{"compound": "ordered Hf0.5Zr0.5O2", "space_group": "Pc", "system": "hafnium-site strontium, polar orthorhombic phase, Hf and Zr in alternate (001) planes, charge -1, spin 1/2, about C1 symmetry, nucleus: Sr with 8 O at 2.32 to 3.06 Å, part of the defect, 2.34 Å from the atom with the most spin", "method": "HSE", "remark": "this charge is never the stable one", "nuclear quadrupole coupling constant of ⁸⁷Sr [MHz]": -57.2, "asymmetry of the EFG tensor": 0.69, "spin density integrated over the atom's Voronoi cell [electrons]": 0.021, "atomic s spin population ρs (PAW sphere) [electrons]": 0.008, "site-projected net spin of p character (PAW sphere) [electrons]": 0.013, "integrated d spin density inside the atomic PAW sphere [electrons]": 0.013}